Computed values

crystal & symmetry & system & theory & remark & result \\
\hline
NbWS$_2$Se$_2$ & Pm & selenium-site arsenic (site 4 of 4), 25% As doping & DFT-LDA & - & density of states within about 0.4 eV of the Fermi level 0.576 states/eV per atom \\
Ge$_5$C & I$\bar{4}$m2 & - & DFT (PBE) & - & density of states within about 0.4 eV of the Fermi level 0.118 states/eV per atom \\
Nb$_4$Se$_3$S$_5$ & - & two-dimensional (2D) nanosheet & DFT (PBEsol) & doubtful & density of states within about 0.4 eV of the Fermi level 0.671 states/eV per atom \\
Zr$_3$NbC$_4$ & R$\bar{3}$m & - & DFT (PBE) & - & density of states within about 0.4 eV of the Fermi level 0.251 states/eV per atom \\
NiAg$_3$Al$_6$ & P$\bar{3}$m1 & - & DFT (PBE) & - & density of states within about 0.4 eV of the Fermi level 0.287 states/eV per atom; energy of mixing from Ag2Al3 and Ni2Al3 in the P-3m1 structure 16.03 meV/atom \\
cubic Laves phase MgZn$_2$ & - & - & r2SCAN+rVV10 & doubtful: the k-mesh, or the interpolation on it, may be too coarse & density of states within about 0.4 eV of the Fermi level 0.264 states/eV per atom \\
WOs2Al & Fm-3m & Ge substituting for Al, 1 in 8 & DFT (PBE) & doubtful & density of states within about 0.4 eV of the Fermi level 0.599 states/eV per atom \\
fcc Ir & Fm-3m & neutral Ir vacancy, 27-atom cell & DFT (PBEsol) & doubtful: the average over energy may be far from the value at the Fermi level itself, and can even change the other way & density of states within about 0.4 eV of the Fermi level 0.988 states/eV per atom \\
LaFe$_4$P$_{12}$ & Im$\bar{3}$ & - & DFT (PBE) & - & density of states within about 0.4 eV of the Fermi level 0.290 states/eV per atom \\
CoCuInSb & Pmn21 & As substituting for Sb, 12.5% As & DFT (PBE) & - & density of states within about 0.4 eV of the Fermi level 0.619 states/eV per atom \\
SnGe$_3$ & P3m1 & neutral tin-on-germanium antisite (site 5 of 6), 32 atoms/cell & r2SCAN meta-GGA & doubtful & density of states within about 0.4 eV of the Fermi level 0.115 states/eV per atom \\
MnFeTi2O6 & R3 & Cu substituting for Mn, 1 in 4 & r2SCAN meta-GGA & - & density of states within about 0.4 eV of the Fermi level 0.212 states/eV per atom; spin polarisation near the Fermi level -90.49 %; net spin moment of the cell 2 μB; largest spin moment on one atom 3.765 μB \\
yttrium tetraboride & P4/mbm & - & DFT-LDA & - & density of states within about 0.4 eV of the Fermi level 0.108 states/eV per atom \\
GST124 & R$\bar{3}$m & tellurium-site bromine (next to 3 Sb and 3 Te), sublattice concentration 1/16 & DFT (PBEsol) & - & density of states within about 0.4 eV of the Fermi level 0.451 states/eV per atom \\
Mn$_3$CuC & R$\bar{3}$m & - & DFT (PBEsol) & doubtful & density of states within about 0.4 eV of the Fermi level 0.891 states/eV per atom \\
Ti$_2$Ag & I4/mmm & - & r2SCAN meta-GGA & - & density of states within about 0.4 eV of the Fermi level 0.678 states/eV per atom \\
PdTeSe & P3m1 & selenium-site iodine, sublattice concentration 1/9 & vdW-DF-cx & - & density of states within about 0.4 eV of the Fermi level 0.451 states/eV per atom \\
PdAuAg2 & Pmm2 & neutral Ag vacancy (next to 6 Ag, 4 Au and 2 Pd), 32-atom cell & DFT (PBEsol) & - & density of states within about 0.4 eV of the Fermi level 0.339 states/eV per atom \\
KAu$_4$Sn$_2$ & I4/mcm & - & WC & - & density of states within about 0.4 eV of the Fermi level 0.337 states/eV per atom \\
TaNbCo$_4$ & F$\bar{4}$3m & - & AM05 & - & density of states within about 0.4 eV of the Fermi level 1.457 states/eV per atom; spin polarisation near the Fermi level -5.58 %; largest spin moment on one atom 0.208 μB \\
TaW$_2$MoSe$_8$ & Pmm2 & selenium-site chlorine (next to 1 Mo and 2 W), sublattice concentration 1/16 & PBE+D3(BJ) & doubtful: the average over energy may be far from the value at the Fermi level itself, and can even change the other way & density of states within about 0.4 eV of the Fermi level 0.314 states/eV per atom \\
lanthanum molybdenum sulfide & R$\bar{3}$ & sulfur-site bromine (4-fold site), sublattice concentration 1/16 & r2SCAN+SOC & doubtful & density of states within about 0.4 eV of the Fermi level 0.180 states/eV per atom \\
Zr$_6$VTe$_2$ & P$\bar{6}$2m & - & DFT-LDA & - & density of states within about 0.4 eV of the Fermi level 0.839 states/eV per atom \\
W2AuAl5 & P4/mmm & - & WC & - & density of states within about 0.4 eV of the Fermi level 0.304 states/eV per atom \\